clean anatase TiO2(101) surface, C atom (in C2H6N; bonded to 3 H and N; one of 4 alike) of the adsorbed product of the step Hf(NMe2)3* → Hf(NMe2)2* + NMe2* (earlier: Hf(NMe2)4 dissociates at its bond to NMe2), coverage 0.86 per nm² | r²SCAN on r²SCAN+rVV10 geometries (remark: the product may have lower forms) | Bader charge of C (ground state) 0.28 e | Bader charge of C (with the core hole, counting its charge) -0.78 e | adsorbate's gain of Bader electrons with the core hole (which overstates the charge transfer) 0.24 | range of the initial-state C 1s shifts over the like atoms (highest less lowest) 0.32 eV
monoclinic CuAl (C2/m), random distribution of F on the Cu sublattice, 6.0 per 100 lattice sites, or 12% of the Cu sites | LDA on PBEsol geometries (remark: many defects may have changed form on relaxing) | density of states at the Fermi level 0.23 states/(eV atom)
gaseous SiCl2(NMe2)2, name: dichlorobis(dimethylamino)silane | binary-encounter-Bethe (BEB) theory on G0W0 levels//ωB97X-D3(BJ) (remark: not checked against measurements) | electron energy at the peak of the ionization cross section 72 eV
C substituting for Si at the coincidence interface of C54 TiSi2(001) with two sheets of graphene, one solute atom per 0.59 nm², matched at 1:4 surface cells, rotated by 0.1°, graphene strained by -2.8% and -3.4%, with a the shortest axis and c the longest | rev-vdW-DF2 (remark: not checked against measurements; an idealized interface, with no sites tried inside the graphene) | segregation energy from its most stable form, off the lattice sites beside an empty Si site, in bulk TiSi2 (negative if bound) (most stable site) -2.04 eV
In-Ga-Zn oxide (amorphous, 5:1:6 metal atomic ratio), O atom (neighbours Zn at 2.03 Å (which has 5 O), In at 2.15 Å (5 O), In at 2.16 Å (6 O), In at 2.21 Å (5 O)), defect-free, quenched sample 5, 1 eV broadening, energy scale calibrated to ZnO's measured peak | r²SCAN with a full core hole (remark: such values missed their lab check; a learned potential made the glass) | onset of the O K-edge absorption (where the cross-section reaches 0.25 Mb) 531.35 eV | centroid of the O K-edge absorption (over 528 to 548 eV) 538.40 eV | peak energy of the O K-edge absorption (1st of 4 peaks) 533.3 eV | peak energy of the O K-edge absorption (2nd of 4 peaks) 537.3 eV | peak energy of the O K-edge absorption (3rd of 4 peaks) 539.9 eV | peak energy of the O K-edge absorption (4th of 4 peaks) 544.5 eV
rutile GeO2 (P42/mnm), As on Ge's site next to Si on Ge's site, charge -1, C2v symmetry, local vibrational mode: the only one, in a phonon gap | HSE06 at r²SCAN's lattice (remark: its lab check passed, but had no case like this; may lie within the host's longitudinal optical band) | harmonic wavenumber 479 cm-1
amorphous ternary oxide containing indium and zinc in a mole ratio of 1 to 5, Zn atom (bonded to 4 O at 1.95 to 2.03 Å), defect-free, quenched sample 5 | HSE06 on r²SCAN geometries (remark: such values missed their lab check; a learned potential made the glass) | quadrupole coupling C_Q of ⁶⁷Zn 19.1 MHz
amorphous ternary oxide containing indium and gallium in a mole ratio of 1 to 2, O atom (bonded to 3 In; 3.39 Å from the defect) at an O vacancy holding one H (charge +1; as H on metal; the missing O was bonded to 2 Ga; nearest metals Ga at 1.8 Å, Ga at 2.0 Å, Ga at 2.7 Å, In at 3.3 Å and In at 3.6 Å) | HSE06 on r²SCAN geometries (remark: such values missed their lab check; a learned potential made the glass) | quadrupole coupling C_Q of ¹⁷O 4.79 MHz
rutile SnO2, Cr_Sn defect, charge +2, spin 1, about C2v symmetry, nucleus: O with 1 Cr at 1.67 Å and 2 Sn at 2.24 Å, 1.67 Å from the atom with the most spin | DFT-HSE06 | principal ¹⁷O hyperfine value (smallest in size) 2.82 MHz | principal ¹⁷O hyperfine value (middle in size) 3.76 MHz | principal ¹⁷O hyperfine value (largest in size) 10.9 MHz | core-polarization part of the isotropic ¹⁷O hyperfine coupling -7.85 MHz
O vacancy near the amorphous Al2O3/amorphous SiO2 interface, 2.6 Å into the amorphous Al2O3 from interface 1, total charge +2, reaction: H in the O vacancy + H on a nearby anion → the vacancy + H2 | r²SCAN + transition-state theory with a kT/h prefactor (remark: one path at one site in one model; the H2 is bound to the site; not checked against measurements) | log10 of the zero-point-corrected forward rate per second (at 125 °C) 10.1 | log10 of the zero-point-corrected forward rate per second (at 400 °C) 11.5
clean β-Si3N4(0001) surface, surface Si atom (bonded to H and 3 N; 0.2 Å below the adsorbate-free surface's top heavy atom) beside reacted H2 (split into H (on N) and H (on Si)), coverage 0.67 per nm² | r²SCAN ΔSCF on r²SCAN+rVV10 geometries (remark: its lab check passed, but had no case like this; the surface is metastable, as it has a lower form; other products may be lower) | core-level Si 2p3/2 binding energy (from the vacuum level of the adsorbate-free surface, calibrated to one measured line) 106.06 eV | core-level Si 2p3/2 binding-energy shift (relative to the substrate's own line) -0.75 eV | initial-state part of the Si 2p3/2 shift (relative to the substrate's own line) -0.87 eV | final-state (screening) part of the Si 2p3/2 shift (relative to the substrate's own line) 0.12 eV
gaseous InMe(NMe2)2, name: bis(dimethylamido)(methyl)indium | G0W0@ωB97X-D3(BJ)//ωB97X-D3(BJ) (remark: not checked against measurements) | binding energy of occupied level 2 (counted from the highest, with levels of like energy grouped) 8.2 eV | binding energy of occupied level 3 (counted from the highest, with levels of like energy grouped) 10.0 eV | binding energy of occupied level 4 (counted from the highest, with levels of like energy grouped) 10.5 eV | binding energy of occupied level 5 (counted from the highest, with levels of like energy grouped) 12.7 eV | binding energy of occupied level 6 (counted from the highest, with levels of like energy grouped) 12.9 eV | binding energy of occupied level 7 (counted from the highest, with levels of like energy grouped) 13.5 eV
gas-phase abstraction Rh(C2H4)2(acac) + NH2 → Rh(CH3C(O)CHC(CH2)O)(C2H4)2 + NH3, acac: acetylacetonate | PBE0-D3(BJ)//ωB97X-D3(BJ) (remark: the same calculation in ωB97M-V missed its lab check on activation energies) | activation enthalpy at 298 K (from separated reactants, doublet path) 10.3 kJ/mol
In-Ga-Zn oxide (amorphous, 3:1:1 metal atomic ratio), O atom (bonded to 3 In; 3.75 Å from the defect) at an O vacancy (charge 0; the missing O was bonded to 4 In; nearest metals In at 1.8 Å, In at 2.1 Å, In at 2.4 Å, In at 2.6 Å and In at 3.8 Å) | DFT-r2SCAN (remark: such values missed their lab check; a learned potential made the glass) | quadrupole coupling C_Q of ¹⁷O 5.31 MHz | field-gradient asymmetry η 0.55
bare Co(0001), C atom (in C5MoO5; bonded to O and Mo; one of 3 alike) of the adsorbed product of the step Mo(CO)6 → Mo(CO)5* + CO*, coverage 1.19 per nm² | r²SCAN ΔSCF on r²SCAN+rVV10 geometries (remark: not checked against measurements; the product may have lower forms) | core-level C 1s binding-energy shift (relative to C bonded to O and Mo in gaseous hexacarbonylmolybdenum, after adding the adsorbate-free surface's work function) -2.56 eV | initial-state part of the C 1s shift (relative to C bonded to O and Mo in gaseous hexacarbonylmolybdenum, after adding the adsorbate-free surface's work function) -0.05 eV | final-state (screening) part of the C 1s shift (relative to C bonded to O and Mo in gaseous hexacarbonylmolybdenum, after adding the adsorbate-free surface's work function) -2.51 eV
wurtzite GaN alloyed with Cr at 8.33% of the cation sites, stress-free, one quasi-random Ga44Cr4N48 cell, lowest unconstrained path found for polarization reversal in 48 formula units | r²SCAN+rVV10 (remark: not checked against measurements) | switching barrier 111.4 meV per formula unit
alpha-quartz SiO2 (P3221), Hf_Si-B_Si complex, charge 0, spin 1/2, about C1 symmetry, nucleus: O with 1 B at 1.49 Å and 1 Si at 1.65 Å, 2.09 Å from the atom with the most spin | DFT-HSE06 | net p spin on the atom (in its PAW sphere) 0.350 electrons
Zn diffusion along the coincidence interface of Cu(111) with β-Si3N4(0001), matched at 9:1 surface cells, rotated by 0°, Si3N4 strained by -0.3% and -0.3% | DFT-r2SCAN (remark: this method missed its lab check; an idealized interface) | migration barrier of the pair of substitutional Zn and a vacancy on Cu sites (along [-101]) 0.94 eV | migration barrier of the pair of substitutional Zn and a vacancy on Cu sites (along [1-21]) 0.94 eV
tetragonal TiAlN2 (I41/amd), Cl_i diffusion, at rest Cl takes a site of N and pushes that atom out, at the highest saddle for diffusion within the (001) plane, Cl next to 2 Al and 4 N and 3 Ti, host N displaced off the lattice sites | DFT-r2SCAN | Bader charge of Cl -0.94 e | Bader volume of Cl 14.2 Å³
amorphous ternary oxide containing gallium and zinc in a mole ratio of 2 to 1, Ga atom (bonded to 4 O at 1.83 to 1.86 Å), defect-free, quenched sample 4 | HSE06 on r²SCAN geometries (remark: such values missed their lab check; a learned potential made the glass) | quadrupole coupling C_Q of ⁷¹Ga -13.1 MHz
AlH2(EtCp) adsorbed on Al-terminated NiAl(100) | r²SCAN+rVV10//rev-vdW-DF2 (remark: the same calculation in rev-vdW-DF2 missed its lab check; an adsorbate's ring lies on the surface, and has nearly left its metal) | adsorption energy (negative if bound) -3.79 eV | formation energy (against Al(s), CH4(g) and H2(g)) 4.93 eV
polar orthorhombic HfO2 with Ce substituting for 12.5% of the cations, clamped to the polar phase's (111) plane at -2% biaxial strain, in its own lowest orientation, one quasi-random Hf28Ce4O64 cell | DFT (LDA) (remark: not checked against measurements) | energy relative to the polar Pca21 film -0.3 meV per formula unit
Ni(CO)4* → Ni(CO)3* + CO* on the Ni/Si-terminated NiSi(111) surface with 7.8 preadsorbed Ni atoms/nm², 1.16 nm² cell | harmonic transition-state theory on r²SCAN+rVV10//rev-vdW-DF2 (remark: the same calculation in rev-vdW-DF2 missed its lab check on clean surfaces' barriers; the saddle is mainly another motion than the bond's breaking; may be too fast, as any rise to the separated fragments isn't counted) | log10 of the reaction probability per collision from the gas (300 °C) 0.0
a free-standing (111) film of 5 cation layers cut from cubic (fluorite, Fm-3m) CeO2, in-plane lattice relaxed, with areas as cut, bare | r²SCAN+rVV10 (remark: not checked against measurements) | lower principal in-plane strain from the bulk's lattice (positive if tensile) -1.62 % | higher principal in-plane strain from the bulk's lattice (positive if tensile) -1.61 % | energy gained by relaxing the in-plane lattice 19.3 meV per cation